Relaxed structures from a DFT study of interstitial H near the interface of amorphous Al2O3 on β-Ga2O3(-201)

They can include metastable forms and reference structures, such as a clean host or a free molecule. Learned potentials proposed many of the starting structures, and made any amorphous part.

A periodic cell (Al48Ga60HO162, charge +1), relaxed in r2SCAN:
271
Lattice="10.5862 0 0 0.3246 10.5813 0 0 0 25.3893" pbc="T T T"
Al 0.456 9.933 0.025
Ga 5.966 8.678 0.122
Ga 3.673 6.657 0.211
Ga 9.875 2.254 0.34
Ga 7.824 0.139 0.416
Ga 1.684 4.234 0.438
O 3.37 4.857 0.829
O 5.441 6.942 0.791
O 7.595 9.076 1.046
O 0.976 2.674 1.092
O 0.388 5.513 1.076
O 4.759 9.949 1.105
O 9.586 0.467 1.181
O 3.874 1.909 1.235
O 6.201 4.016 1.154
O 8.382 6.134 1.158
O 6.646 1.427 1.265
O 2.607 7.686 1.288
O 10.482 8.49 1.311
O 1.844 10.426 1.313
O 8.813 3.38 1.412
Ga 6.455 5.879 2.011
Ga 4.337 3.758 2.079
Ga 2.075 1.598 2.223
Ga 1.032 7.183 2.238
Ga 8.686 8.02 2.181
Ga 3.209 9.275 2.156
Ga 5.065 0.789 2.41
Ga 7.266 2.891 2.469
Ga 9.386 4.942 2.463
Ga 10.838 10.107 2.624
O 4.939 5.305 3.134
O 2.761 3.204 3.167
O 7.118 7.354 3.164
O 3.313 0.385 3.297
O 5.498 2.525 3.325
O 7.662 4.638 3.339
O 9.887 6.713 3.257
O 2.06 6.032 3.434
O 4.277 8.194 3.419
O 1.482 8.828 3.408
O 0.63 1.068 3.491
O 9.257 9.442 3.461
O 6.446 10.261 3.518
O 8.316 1.768 3.606
O 10.512 3.933 3.58
Ga 3.776 6.498 3.934
Ga 5.98 8.538 3.998
Ga 7.791 0.099 4.147
Ga 10.008 2.259 4.131
Ga 1.656 4.354 4.063
Ga 3.183 0.529 5.146
Ga 9.74 6.893 5.12
Ga 5.358 2.66 5.175
Ga 7.549 4.776 5.17
Ga 1.374 8.958 5.242
O 4.879 0.977 5.728
O 7.052 3.099 5.747
O 9.241 5.225 5.737
O 0.829 7.289 5.755
O 3.053 9.446 5.763
O 4.184 3.85 5.905
O 1.47 4.495 5.935
O 3.654 6.622 5.854
O 8.6 8.074 5.941
O 5.849 8.724 5.891
O 7.679 0.268 5.996
O 2.049 1.718 5.968
O 9.868 2.384 5.984
O 6.416 5.959 5.963
O 10.787 10.164 5.996
Ga 4.808 5.397 6.891
Ga 7.034 7.528 6.927
Ga 4.089 8.363 6.939
Ga 0.496 1.138 6.982
Ga 8.101 2.018 6.972
Ga 2.661 3.257 6.962
Ga 10.294 4.142 6.955
Ga 1.877 6.243 6.956
Ga 9.229 9.592 6.986
Ga 6.244 10.501 6.97
O 9.308 0.789 8.009
O 6.547 1.461 8.013
O 0.901 2.909 8.001
O 8.723 3.571 7.969
O 3.085 5.032 7.973
O 0.331 5.655 8.02
O 5.278 7.138 7.972
O 2.521 7.782 7.96
O 7.454 9.248 7.99
O 4.713 9.9 7.983
O 5.821 4.32 8.145
O 1.525 0.075 8.233
O 3.693 2.2 8.209
O 8.071 6.487 8.211
O 10.254 8.53 8.245
Ga 7.525 4.809 8.535
Ga 3.228 0.507 8.754
Ga 5.373 2.646 8.766
Ga 9.775 6.85 8.806
Ga 1.376 8.964 8.765
Ga 2.986 5.161 9.836
Ga 5.199 7.25 9.836
Ga 7.37 9.363 9.848
Ga 9.205 0.928 9.857
Ga 0.787 3.063 9.858
H 7.469 3.543 10.308
O 0.306 1.378 10.43
O 2.492 3.485 10.409
O 7.393 4.553 10.444
O 4.686 5.579 10.416
O 6.911 7.659 10.423
O 9.051 9.83 10.436
O 3.136 0.641 10.621
O 5.296 2.758 10.646
O 1.841 6.357 10.648
O 4.039 8.44 10.613
O 1.272 9.095 10.633
O 6.213 10.566 10.617
O 8.058 2.149 10.671
O 10.218 4.245 10.686
O 9.644 6.987 10.686
Ga 1.381 0.293 11.624
Ga 3.544 2.41 11.647
Ga 4.66 9.983 11.622
Ga 6.484 1.514 11.666
Ga 5.667 4.521 11.706
Ga 0.303 5.788 11.683
Ga 2.488 7.883 11.654
Ga 10.132 8.77 11.666
Ga 8.777 3.674 11.845
Ga 7.939 6.775 11.804
O 2.027 1.808 12.647
O 6.362 6.075 12.611
O 10.753 10.291 12.645
O 4.764 1.177 12.711
O 6.971 3.344 12.74
O 4.135 3.955 12.674
O 8.585 8.252 12.726
O 2.902 9.61 12.661
O 7.559 0.48 12.845
O 9.081 5.431 12.769
O 0.698 7.53 12.779
O 5.728 8.906 12.811
O 9.793 2.555 12.904
O 1.315 4.691 12.863
O 3.502 6.842 12.925
Ga 9.264 0.879 13.393
Ga 0.903 3.003 13.441
Ga 7.373 9.408 13.448
Ga 2.984 5.168 13.471
Ga 5.195 7.272 13.451
Al 2.802 9.747 14.438
Al 4.678 1.222 14.523
Al 6.896 3.399 14.557
Al 9.141 5.508 14.629
Al 0.569 7.654 14.607
O 4.467 10.157 14.922
O 6.308 1.772 14.991
O 1.314 0.274 15.143
O 8.566 3.88 15.063
O 0.194 5.98 15.105
O 9.1 0.986 15.212
O 5.679 4.56 15.204
O 2.172 8.248 15.153
O 0.779 2.952 15.259
O 2.897 5.067 15.274
O 8.012 6.697 15.303
O 5.349 7.386 15.288
O 7.27 9.514 15.274
O 3.54 2.321 15.357
O 9.995 8.769 15.406
Al 1.877 1.727 16.038
Al 6.441 6.102 15.95
Al 7.306 0.696 16.14
Al 4.075 3.909 16.107
Al 9.651 2.743 16.234
Al 5.562 9.068 16.163
Al 10.509 10.363 16.199
Al 8.469 8.31 16.446
Al 1.363 5.15 16.453
Al 2.345 8.314 16.968
O 5.642 0.141 17.057
O 0.119 1.387 17.138
O 7.971 2.282 17.05
O 10.466 4.191 17.195
O 3.956 9.054 17.247
O 1.504 6.785 17.335
O 6.74 8.069 17.33
O 8.721 10.209 17.252
O 2.649 4.161 17.428
O 6.955 5.246 17.393
O 1.052 9.472 17.452
O 2.617 1.04 17.563
O 5.101 3.526 17.663
O 9.313 7.192 17.703
Al 4.1 0.14 17.93
Al 6.979 3.404 18.103
Al 1.086 0.436 18.304
Al 8.229 5.932 18.378
Al 3.809 4.104 18.728
Al 0.335 7.411 18.699
Al 7.788 0.517 18.847
Al 10.217 4.091 18.932
O 8.464 4.24 19.002
Al 6.619 8.251 19.116
O 6.624 1.9 19.163
O 10.699 5.738 19.559
O 2.098 7.894 19.617
O 4.373 0.429 19.674
O 4.17 5.552 19.66
O 7.481 6.793 19.724
O 4.915 8.328 19.709
O 7.538 9.612 19.713
O 9.144 0.674 19.901
O 0.47 2.855 19.857
O 10.298 8.575 19.924
O 1.169 0.159 19.968
O 3.487 2.923 20
Al 3.601 7.163 20.118
Al 5.216 2.053 20.283
Al 1.942 3.054 20.825
Al 4.41 9.698 20.802
Al 10.529 1.261 20.914
Al 1.227 9.09 20.859
Al 9.056 9.586 20.878
O 5.813 3.708 20.965
Al 5.028 5.287 21.339
Al 0.325 5.81 21.31
Al 7.984 6.482 21.401
O 1.663 4.647 21.67
O 9.241 5.227 21.84
O 4.083 6.849 21.803
O 2.911 9.409 21.771
O 8.643 8.019 21.929
O 10.598 10.224 21.93
O 5.398 1.462 21.979
O 1.57 1.811 21.961
O 0.906 7.316 22
O 6.404 6.227 22.078
O 5.541 9.302 22.089
O 9.494 2.198 22.24
O 8.14 10.535 22.322
Al 6.156 0.055 22.75
Al 5.606 3.124 22.762
O 4.287 4.395 22.764
Al 5.48 7.628 22.83
Al 8.889 3.725 22.898
Al 9.255 0.636 23.218
Al 2.647 4.748 23.172
O 7.19 3.695 23.49
Al 3.098 9.398 23.561
Al 1.735 1.708 23.684
Al 0.975 7.362 23.735
Al 8.621 8.281 23.678
O 6.913 7.95 23.998
O 3.051 0.519 24.105
O 2.059 3.396 24.156
O 2.186 6.119 24.22
O 9.863 7.032 24.24
O 4.261 8.144 24.194
O 1.521 8.942 24.267
O 0.233 1.019 24.364
O 5.267 2.41 24.409
O 9.751 4.133 24.414
O 9.405 9.719 24.41
O 6.196 10.488 24.507
O 8.253 1.664 24.679
Al 4.485 0.965 25.143
Al 6.816 2.876 25.141
Al 9.575 5.65 25.293

A periodic cell (Al48Ga60HO162, charge +1), relaxed in r2SCAN:
271
Lattice="10.5862 0 0 0.3246 10.5813 0 0 0 25.3893" pbc="T T T"
Al 0.461 9.938 0.025
Ga 5.973 8.683 0.124
Ga 3.68 6.664 0.21
Ga 9.881 2.261 0.341
Ga 7.831 0.145 0.416
Ga 1.688 4.243 0.433
O 3.375 4.863 0.824
O 5.446 6.948 0.794
O 7.601 9.083 1.045
O 0.983 2.682 1.092
O 0.394 5.52 1.075
O 4.763 9.954 1.105
O 9.592 0.474 1.181
O 3.879 1.915 1.234
O 6.207 4.022 1.153
O 8.387 6.14 1.161
O 6.653 1.433 1.266
O 2.614 7.693 1.288
O 10.489 8.495 1.31
O 1.849 10.434 1.314
O 8.821 3.389 1.413
Ga 6.461 5.886 2.016
Ga 4.342 3.765 2.072
Ga 2.081 1.607 2.224
Ga 1.038 7.189 2.235
Ga 8.694 8.026 2.18
Ga 3.214 9.281 2.159
Ga 5.073 0.792 2.405
Ga 7.276 2.901 2.468
Ga 9.387 4.951 2.47
Ga 10.847 10.117 2.624
O 4.942 5.308 3.133
O 2.772 3.211 3.173
O 7.126 7.363 3.161
O 3.32 0.392 3.295
O 5.506 2.53 3.318
O 7.667 4.644 3.349
O 9.896 6.72 3.259
O 2.068 6.04 3.429
O 4.286 8.2 3.425
O 1.493 8.838 3.408
O 0.634 1.079 3.493
O 9.268 9.446 3.46
O 6.452 10.267 3.519
O 8.323 1.776 3.606
O 10.518 3.94 3.58
Ga 3.783 6.504 3.934
Ga 5.991 8.54 4.005
Ga 7.801 0.103 4.14
Ga 10.012 2.269 4.14
Ga 1.659 4.364 4.056
Ga 3.19 0.541 5.143
Ga 9.754 6.897 5.124
Ga 5.378 2.663 5.158
Ga 7.554 4.793 5.189
Ga 1.385 8.967 5.242
O 4.884 0.988 5.729
O 7.065 3.109 5.75
O 9.254 5.228 5.739
O 0.844 7.298 5.752
O 3.064 9.459 5.765
O 1.487 4.505 5.929
O 6.409 6.006 5.911
O 3.658 6.623 5.855
O 5.863 8.738 5.899
O 7.699 0.268 5.985
O 2.053 1.73 5.959
O 9.87 2.403 5.997
O 4.235 3.84 5.96
O 8.614 8.074 5.951
O 10.804 10.178 5.996
Ga 2.652 3.278 6.946
Ga 4.846 5.431 6.894
Ga 7.057 7.514 6.944
Ga 4.098 8.38 6.94
Ga 6.263 10.484 6.943
Ga 0.509 1.145 6.985
Ga 8.122 2.037 6.974
Ga 10.28 4.159 6.983
Ga 1.897 6.249 6.953
Ga 9.239 9.602 6.982
O 9.316 0.794 8.008
O 6.556 1.458 7.967
O 0.91 2.914 7.996
O 8.723 3.578 8.022
O 3.104 5.031 7.984
O 0.35 5.669 8.008
O 5.28 7.152 7.962
O 2.534 7.791 7.96
O 7.462 9.254 7.995
O 4.729 9.914 7.996
O 1.545 0.087 8.243
O 3.671 2.214 8.21
O 5.902 4.395 8.15
O 8.087 6.461 8.214
O 10.271 8.548 8.234
Ga 5.368 2.703 8.533
Ga 3.247 0.515 8.776
Ga 7.586 4.801 8.779
Ga 9.788 6.867 8.783
Ga 1.389 8.973 8.765
Ga 2.997 5.139 9.849
Ga 5.178 7.258 9.823
Ga 9.197 0.913 9.856
Ga 0.803 3.036 9.85
Ga 7.348 9.376 9.855
H 6.653 2.748 10.297
O 0.302 1.358 10.428
O 5.646 2.846 10.441
O 2.527 3.436 10.406
O 4.694 5.583 10.416
O 6.862 7.695 10.425
O 9.035 9.821 10.437
O 10.235 4.225 10.64
O 4.004 8.438 10.603
O 1.264 9.086 10.632
O 5.877 0 10.665
O 3.144 0.67 10.651
O 8.022 2.105 10.671
O 7.499 4.902 10.664
O 1.842 6.322 10.657
O 9.679 6.987 10.655
Ga 1.334 0.248 11.631
Ga 4.64 9.95 11.619
Ga 8.695 3.673 11.688
Ga 5.725 4.576 11.709
Ga 0.276 5.761 11.681
Ga 7.905 6.633 11.692
Ga 2.459 7.856 11.659
Ga 10.088 8.721 11.66
Ga 6.497 1.431 11.821
Ga 3.41 2.379 11.753
O 4.14 3.933 12.58
O 10.717 10.251 12.646
O 4.735 1.232 12.713
O 1.927 1.771 12.695
O 6.911 3.275 12.735
O 6.341 6.075 12.71
O 8.547 8.143 12.672
O 2.891 9.605 12.662
O 9.702 2.556 12.845
O 1.321 4.651 12.832
O 9.127 5.395 12.768
O 0.7 7.519 12.778
O 5.693 8.909 12.841
O 7.564 0.383 12.906
O 3.483 6.822 12.925
Ga 9.261 0.87 13.396
Ga 0.787 3.013 13.429
Ga 2.983 5.133 13.444
Ga 5.161 7.271 13.48
Ga 7.386 9.285 13.462
Al 2.788 9.738 14.441
Al 4.668 1.211 14.551
Al 6.89 3.38 14.551
Al 9.135 5.498 14.601
Al 0.565 7.641 14.604
O 4.452 10.151 14.923
O 6.305 1.75 14.987
O 1.294 0.255 15.146
O 8.549 3.874 15.064
O 0.191 5.966 15.101
O 9.095 0.982 15.213
O 0.736 2.932 15.246
O 5.664 4.532 15.2
O 2.888 5.037 15.246
O 2.168 8.237 15.155
O 8.007 6.681 15.309
O 5.329 7.37 15.319
O 7.265 9.473 15.282
O 3.521 2.314 15.351
O 9.985 8.755 15.402
Al 6.434 6.072 15.934
Al 1.849 1.717 16.028
Al 7.304 0.678 16.136
Al 4.062 3.899 16.107
Al 9.636 2.738 16.237
Al 5.559 9.048 16.182
Al 10.498 10.351 16.2
Al 1.352 5.151 16.447
Al 8.459 8.291 16.447
O 5.633 0.137 17.048
Al 2.339 8.308 16.971
O 0.112 1.38 17.138
O 7.961 2.271 17.052
O 10.468 4.182 17.195
O 1.498 6.78 17.333
O 6.74 8.071 17.349
O 3.949 9.051 17.253
O 8.719 10.203 17.252
O 2.65 4.173 17.42
O 6.937 5.238 17.394
O 1.043 9.463 17.455
O 2.607 1.037 17.553
O 5.091 3.511 17.662
O 9.308 7.183 17.706
Al 4.092 0.14 17.927
Al 6.971 3.398 18.102
Al 1.08 0.43 18.302
Al 8.213 5.93 18.374
Al 3.806 4.108 18.726
Al 0.328 7.408 18.699
Al 7.789 0.518 18.846
Al 10.214 4.093 18.932
O 8.46 4.239 18.995
Al 6.62 8.253 19.128
O 6.621 1.897 19.164
O 10.7 5.736 19.56
O 2.097 7.892 19.615
O 4.368 0.432 19.671
O 4.171 5.554 19.658
O 7.479 6.79 19.728
O 4.914 8.331 19.714
O 7.539 9.616 19.718
O 9.146 0.676 19.899
O 0.467 2.858 19.858
O 10.296 8.574 19.925
O 1.17 0.158 19.967
O 3.483 2.926 19.997
Al 3.6 7.165 20.119
Al 5.211 2.054 20.282
Al 1.939 3.058 20.825
Al 4.408 9.702 20.802
Al 10.53 1.262 20.913
Al 1.227 9.088 20.858
Al 9.056 9.588 20.879
O 5.813 3.709 20.962
Al 5.029 5.289 21.338
Al 0.326 5.812 21.31
Al 7.986 6.483 21.404
O 1.664 4.65 21.67
O 9.243 5.228 21.842
O 4.083 6.849 21.803
O 2.91 9.41 21.771
O 8.643 8.021 21.931
O 10.599 10.226 21.93
O 5.396 1.464 21.978
O 1.572 1.812 21.959
O 0.906 7.319 22
O 6.405 6.228 22.081
O 5.54 9.305 22.09
O 9.496 2.2 22.24
O 8.142 10.538 22.324
Al 6.157 0.058 22.75
Al 5.608 3.126 22.76
O 4.289 4.397 22.763
Al 5.48 7.63 22.831
Al 8.893 3.727 22.899
Al 9.258 0.639 23.218
Al 2.65 4.752 23.17
O 7.193 3.697 23.487
Al 3.1 9.4 23.561
Al 1.738 1.712 23.682
Al 0.976 7.364 23.735
Al 8.623 8.286 23.679
O 6.915 7.955 23.999
O 3.053 0.521 24.104
O 2.063 3.399 24.153
O 2.186 6.121 24.219
O 9.863 7.036 24.241
O 4.262 8.144 24.194
O 1.523 8.945 24.267
O 0.237 1.023 24.364
O 5.27 2.414 24.408
O 9.755 4.136 24.414
O 9.408 9.723 24.411
O 6.197 10.492 24.506
O 8.258 1.671 24.68
Al 4.486 0.969 25.14
Al 6.819 2.88 25.14
Al 9.579 5.653 25.295

A periodic cell (Al48Ga60HO162, charge +1), relaxed in r2SCAN:
271
Lattice="10.5862 0 0 0.3246 10.5813 0 0 0 25.3893" pbc="T T T"
Al 0.454 9.935 0.026
Ga 5.965 8.679 0.122
Ga 3.672 6.659 0.209
Ga 9.874 2.257 0.343
Ga 7.823 0.141 0.417
Ga 1.683 4.237 0.435
O 3.369 4.858 0.827
O 5.44 6.943 0.791
O 7.594 9.079 1.046
O 0.977 2.678 1.094
O 0.388 5.516 1.077
O 4.757 9.95 1.107
O 9.586 0.469 1.182
O 3.874 1.911 1.238
O 6.203 4.017 1.157
O 8.381 6.135 1.164
O 6.646 1.428 1.271
O 2.606 7.688 1.288
O 10.48 8.49 1.316
O 1.842 10.43 1.318
O 8.816 3.381 1.421
Ga 6.453 5.882 2.014
Ga 4.335 3.759 2.079
Ga 2.072 1.602 2.228
Ga 1.033 7.182 2.238
Ga 8.685 8.023 2.184
Ga 3.209 9.274 2.159
Ga 5.066 0.789 2.408
Ga 7.266 2.895 2.473
Ga 9.382 4.944 2.47
Ga 10.837 10.111 2.628
O 4.938 5.304 3.132
O 2.763 3.205 3.174
O 7.117 7.356 3.164
O 3.314 0.386 3.301
O 5.499 2.524 3.33
O 9.888 6.711 3.266
O 7.663 4.637 3.354
O 2.062 6.033 3.436
O 4.278 8.193 3.426
O 1.485 8.829 3.406
O 0.623 1.076 3.496
O 9.254 9.445 3.464
O 6.442 10.261 3.525
O 8.313 1.772 3.616
O 10.511 3.937 3.589
Ga 3.779 6.495 3.94
Ga 5.982 8.535 4.006
Ga 7.787 0.102 4.149
Ga 10.003 2.267 4.142
Ga 1.656 4.356 4.066
Ga 3.194 0.525 5.15
Ga 9.749 6.876 5.129
Ga 5.364 2.657 5.176
Ga 7.548 4.779 5.191
Ga 1.382 8.951 5.238
O 4.887 0.976 5.743
O 7.054 3.1 5.759
O 9.244 5.211 5.759
O 0.837 7.285 5.757
O 3.058 9.445 5.766
O 4.212 3.844 5.94
O 1.479 4.489 5.939
O 6.406 5.972 5.945
O 3.659 6.611 5.858
O 8.605 8.06 5.946
O 5.859 8.723 5.9
O 7.681 0.272 6.001
O 2.055 1.718 5.964
O 9.854 2.396 6.005
O 10.792 10.166 5.974
Ga 4.837 5.396 6.918
Ga 1.893 6.23 6.948
Ga 7.044 7.506 6.943
Ga 4.1 8.357 6.931
Ga 0.509 1.128 6.966
Ga 8.099 2.029 6.971
Ga 2.663 3.26 6.962
Ga 10.275 4.141 6.996
Ga 9.238 9.581 6.966
Ga 6.254 10.494 6.979
O 9.328 0.765 7.99
O 6.562 1.475 8.041
O 0.897 2.899 8.001
O 3.097 5.023 7.98
O 0.342 5.654 8.018
O 5.279 7.135 7.967
O 2.539 7.767 7.961
O 7.462 9.25 7.993
O 4.72 9.896 7.992
O 8.692 3.551 8.062
O 1.53 0.063 8.23
O 3.689 2.194 8.21
O 5.866 4.346 8.206
O 8.084 6.461 8.214
O 10.274 8.536 8.232
Ga 3.231 0.5 8.766
Ga 5.357 2.671 8.754
Ga 7.547 4.817 8.767
Ga 9.784 6.858 8.797
Ga 1.401 8.943 8.772
H 7.801 2.438 9.69
Ga 9.358 0.75 9.82
Ga 2.981 5.161 9.842
Ga 5.167 7.261 9.827
Ga 7.339 9.37 9.85
Ga 0.791 3.058 9.855
O 0.357 1.357 10.428
O 2.497 3.477 10.401
O 4.674 5.592 10.419
O 6.859 7.687 10.415
O 9.042 9.765 10.436
O 8.107 2.055 10.528
O 5.868 0 10.622
O 3.138 0.643 10.632
O 5.338 2.77 10.637
O 10.218 4.243 10.645
O 1.832 6.35 10.649
O 4.003 8.444 10.603
O 1.26 9.09 10.635
O 7.479 4.86 10.654
O 9.665 6.98 10.669
Ga 4.642 9.967 11.619
Ga 1.383 0.269 11.655
Ga 6.405 1.515 11.719
Ga 3.52 2.418 11.66
Ga 8.699 3.76 11.749
Ga 5.7 4.538 11.681
Ga 0.287 5.777 11.68
Ga 7.886 6.658 11.705
Ga 2.467 7.87 11.662
Ga 10.101 8.714 11.692
O 1.994 1.811 12.647
O 4.144 3.955 12.649
O 10.714 10.284 12.624
O 4.726 1.179 12.724
O 6.965 3.266 12.708
O 6.333 6.06 12.687
O 8.531 8.176 12.676
O 2.886 9.602 12.671
O 7.548 0.453 12.787
O 9.72 2.561 12.787
O 1.31 4.677 12.843
O 9.116 5.424 12.78
O 0.694 7.527 12.79
O 5.694 8.909 12.819
O 3.477 6.839 12.934
Ga 9.236 0.893 13.366
Ga 0.823 3.003 13.392
Ga 7.372 9.364 13.417
Ga 2.98 5.147 13.458
Ga 5.171 7.269 13.465
Al 2.793 9.728 14.449
Al 4.66 1.208 14.539
Al 6.892 3.376 14.534
Al 9.14 5.505 14.617
Al 0.569 7.641 14.617
O 4.453 10.144 14.929
O 6.301 1.752 14.97
O 8.554 3.872 15.044
O 1.295 0.252 15.134
O 0.193 5.971 15.111
O 9.083 0.981 15.185
O 0.728 2.916 15.211
O 5.673 4.529 15.193
O 2.17 8.232 15.166
O 7.264 9.504 15.249
O 2.886 5.048 15.262
O 8.009 6.684 15.311
O 5.337 7.374 15.305
O 3.52 2.311 15.354
O 9.985 8.758 15.397
Al 6.433 6.072 15.923
Al 1.847 1.717 16.014
Al 7.297 0.683 16.123
Al 4.062 3.897 16.103
Al 9.639 2.739 16.216
Al 5.558 9.056 16.167
Al 10.497 10.355 16.183
Al 8.458 8.298 16.436
Al 1.36 5.157 16.453
O 5.632 0.144 17.041
O 7.96 2.277 17.034
Al 2.34 8.312 16.982
O 0.106 1.381 17.119
O 10.473 4.177 17.181
O 8.716 10.209 17.237
O 1.497 6.783 17.34
O 6.744 8.088 17.334
O 3.95 9.053 17.254
O 2.645 4.168 17.426
O 6.933 5.246 17.389
O 1.038 9.467 17.449
O 2.601 1.038 17.546
O 5.091 3.515 17.657
O 9.306 7.188 17.701
Al 4.09 0.145 17.919
Al 6.971 3.4 18.089
Al 1.073 0.435 18.294
Al 8.211 5.934 18.367
Al 3.806 4.108 18.725
Al 0.322 7.411 18.696
Al 7.787 0.52 18.836
Al 10.215 4.093 18.919
O 8.461 4.241 18.981
Al 6.618 8.258 19.116
O 6.622 1.902 19.156
O 10.697 5.736 19.554
O 2.098 7.9 19.611
O 4.368 0.433 19.666
O 4.168 5.555 19.657
O 7.476 6.794 19.721
O 4.915 8.331 19.711
O 7.538 9.618 19.711
O 9.142 0.678 19.893
O 0.464 2.859 19.852
O 10.294 8.576 19.922
O 1.165 0.163 19.959
O 3.484 2.926 19.996
Al 3.6 7.167 20.116
Al 5.213 2.055 20.278
Al 1.937 3.056 20.82
Al 4.407 9.704 20.798
Al 10.525 1.265 20.908
Al 1.226 9.094 20.851
Al 9.053 9.591 20.875
O 5.811 3.71 20.963
Al 5.025 5.289 21.337
Al 0.322 5.81 21.305
Al 7.981 6.485 21.397
O 1.66 4.648 21.668
O 9.237 5.228 21.838
O 4.08 6.85 21.801
O 2.907 9.414 21.768
O 8.639 8.022 21.927
O 10.595 10.229 21.925
O 5.394 1.464 21.975
O 1.566 1.813 21.956
O 0.903 7.315 21.997
O 6.402 6.23 22.077
O 5.536 9.306 22.088
O 9.491 2.201 22.239
O 8.138 10.539 22.322
Al 6.153 0.058 22.749
Al 5.603 3.126 22.759
O 4.284 4.396 22.762
Al 5.476 7.631 22.828
Al 8.887 3.728 22.898
Al 9.254 0.639 23.216
Al 2.644 4.75 23.168
O 7.187 3.697 23.489
Al 3.095 9.4 23.558
Al 1.732 1.711 23.679
Al 0.972 7.363 23.732
Al 8.618 8.284 23.676
O 6.911 7.954 23.997
O 3.047 0.521 24.104
O 2.056 3.398 24.153
O 2.183 6.12 24.218
O 9.86 7.035 24.241
O 4.259 8.146 24.192
O 1.518 8.944 24.266
O 0.231 1.022 24.364
O 5.264 2.412 24.408
O 9.746 4.136 24.416
O 9.403 9.722 24.41
O 6.193 10.491 24.507
O 8.252 1.669 24.683
Al 4.481 0.968 25.142
Al 6.813 2.878 25.14
Al 9.574 5.654 25.296
